crystal; system; method; remark; electrostatic potential step at s = 0.34 Å (vacuum above minus below) [V]; electrostatic potential step at s = 0.69 Å (vacuum above minus below) [V]; electrostatic potential step at s = 1.03 Å (vacuum above minus below) [V]; electrostatic potential step at s = 1.38 Å (vacuum above minus below) [V]; electrostatic potential step at s = 1.84 Å (vacuum above minus below) [V]; electrostatic potential step at s = 2.17 Å (vacuum above minus below) [V]
an α-In2Se3-type monolayer of Al2Se2Te (Se-Al-Se-Al-Te from the bottom); the polar form is the one with its fourfold metal below, uniform polarization reversal at fixed lattice, starting with the fourfold metal below and sixfold above, s is the path length over all atoms; r2SCAN+rVV10; not checked against measurements; -1.55; -1.45; -1.29; -1.10; -0.71; -0.26